DFT results

Within r2SCAN+U, the (100) surface plane of ABW-type CsFeSiO4 is found to have an ionization potential of 5.22 eV. TiSn7O16 in Fmmm was studied in hybrid DFT (HSE06), where its calculated band gap with spin-orbit coupling equals 3.48 eV, its density equals 6.65 g/cm³ and its energy above competing phases equals 18 meV/atom. CsTi9C6O6 in C2/m, no. 12 was studied in DFT (r2SCAN), where its volume equals 13.1 Å³ per atom. gadolinium nickelate in Pnma, no. 62 was studied in DFT (r2SCAN), where its volume equals 10.7 Å³ per atom. Within DFT (r2SCAN), the (01-12) surface plane of Ti2TaB6 in R-3m, no. 166 is found to have a work function of 4.42 eV. Mg2Ga4O2S5Cl2 in P3m1, no. 156 was studied in r2SCAN+rVV10, where its calculated band gap equals 1.82 eV. Within hybrid DFT (HSE06), Sr3Ga3Ge2TaO14 in P321, no. 150 is found to have a calculated least direct gap of 5.45 eV, a calculated band gap with spin-orbit coupling of 5.37 eV, a density of 5.41 g/cm³ and an energy above competing phases of -12 meV/atom. Within hybrid DFT (HSE06), K3BiO3 in P2_13, no. 198 is found to have a calculated band gap of 4.46 eV. The (0001) surface plane of LiGe10MoTe8Se4 in P3m1, no. 156 was studied in r2SCAN+rVV10 (remark: may be polar), where its surface energy equals 0.36 J/m². Within HSE06 with spin-orbit coupling where it matters, at 300 K, HfAuIn in F-43m (carriers: electrons) is found to have a density-of-states mass of the electrons in HSE06 of 0.95 mₑ. Within hybrid DFT (HSE06), NdYBI8 in C2 (remark: 4f levels left out) is found to have a calculated least direct gap of 3.43 eV and a calculated band gap with spin-orbit coupling of 3.27 eV. LuHf2IrGeAs in Pmmn, no. 59 was studied in DFT (r2SCAN), where its density equals 12.18 g/cm³, its energy above competing phases equals 43 meV/atom, its cohesive energy equals 6.28 eV/atom and its states at Fermi level equals 0.32 per eV per atom. CsBiMgTeO6 in P312 was studied in hybrid DFT (HSE06), where its calculated band gap equals 4.04 eV. The (0001) surface plane of Na2TaW5N8 in P-6m2, no. 187 (slab: large) was studied in RPBE, where its adsorption energy of O by RPBE equals -0.04 eV. Within DFT (r2SCAN), Na3AuAl4Si8O24 in P2 is found to have a net magnetic moment of 0.00 μB per atom. The (221) surface plane of Mo2RuB2 in P4/mbm, no. 127 was studied in DFT (r2SCAN), where its surface energy equals 2.83 J/m². Within DFT (r2SCAN), HgCdBe3Se5 in C2221 is found to have a net magnetic moment of 0.00 μB per atom. Within DFT (r2SCAN), Zr8Ni7RuSi8 in Pm, no. 6 is found to have a formation energy of -0.93 eV per atom. LiBiO2(OH)2 in P2_1/c, no. 14 was studied in r2SCAN+D4, where its shear modulus equals 40 GPa and its Young's modulus equals 100 GPa. Within DFT (r2SCAN), Gd2Fe2I in P6_3/mmc, no. 194 (remark: the magnetic order is undecided) is found to have a net magnetic moment of 2.32 μB per atom. Ba2Y3Si2O9(BO3) in P21/m was studied in DFT (r2SCAN), where its volume equals 13.5 Å³ per atom. Within r2SCAN+rVV10, Tl3Si26 in R3m is found to have a formation energy of 0.04 eV per atom. Within DFT (r2SCAN), Ba4CaH4(CN2)3 in P4/mbm, no. 127 is found to have a volume of 16.7 Å³ per atom. Within r2SCAN+rVV10, the (100) surface plane of BaHgS2 in Pa-3, no. 205 is found to have a surface energy of 0.45 J/m². The (0001) surface plane of Li2ZnMo2O8 in R3, no. 146 (on: cation) was studied in DFT (r2SCAN), where its adsorption energy of H2O on a metal or metalloid ion equals -1.01 eV, its adsorption energy of NH3 on a metal or metalloid ion equals -1.31 eV and its adsorption energy of H2O on a metal or metalloid ion less that of NH3 equals 0.30 eV. Within hybrid DFT (HSE06), Ag32Cu15Ga2O4(PO4)15 in P1, no. 1 is found to have a calculated band gap with spin-orbit coupling of 1.27 eV. MoSiO2(PO4) in P2_1/c, no. 14 was studied in r2SCAN+U+rVV10, where its calculated band gap equals 4.45 eV. Ca2YCuS4 in Pnma, no. 62 was studied in DFT (r2SCAN), where its shear modulus equals 36 GPa and its Young's modulus equals 89 GPa. MgHf7C4N4 in R3m was studied in DFT-LDA, where its bulk modulus equals 259 GPa. Na3ScO3 in C2/m, no. 12 was studied in a learned potential, on a structure that the potential relaxed and DFT didn't, where its volume by a learned potential, on a structure that it relaxed and DFT didn't equals 14.99 Å³ per atom, its formation energy by a learned potential, on a structure that it relaxed and DFT didn't equals -2.270 eV per atom and its energy above rivals by a learned potential, on a structure that it relaxed and DFT didn't equals 170 meV per atom. When ZnSiP2 (chalcopyrite, I-42d) is measured, the band gap is 2.15 eV (single crystal, 77 K, pseudodirect, lowest of three valence bands, polarized optical absorption). ZnSiP2 in Pna21 was studied in hybrid DFT (HSE06), where its calculated band gap equals 2.24 eV. Within RPBE, RhIn13Bi13 in R3, no. 146 (remark: −0.08 eV and +0.24 eV on other faces) is found to have an adsorption energy of H by RPBE of 0.29 eV.